Computed values

r2SCAN+D4 gives HfZr2Se6 in P-3m1 a volume of 25.9 Å³/atom.